Task: estimate the hybrid DFT (HSE06) result for Sn_Ti in anatase (titanium dioxide) (charge +1, spin 1/2, about C2v symmetry, nucleus: Ti with 6 O at 1.81 to 2.13 Å, 2.13 Å from the atom with the most spin, mean of 2 alike).
Answer: isotropic hyperfine parameter a for ⁴⁷Ti 2.84 MHz, axial component of the ⁴⁷Ti hyperfine tensor, (A∥ − a_iso)/2 -0.16 MHz, CQ(⁴⁷Ti) 28.4 MHz, η_EFG 0.33, spin density integrated over the atom's Voronoi cell -0.020 electrons and l = 0 projected spin population in the atom's PAW sphere -0.001 electrons